DFT results

| compound | space group | case | functional | surface formation energy [J/m2] |
|---|---|---|---|---|
| Al<sub>6</sub>AsP<sub>2</sub>Sb<sub>3</sub> | Cm | (0 1 0) face, thickness t = 12.4 Å | PBEsol | 0.63 |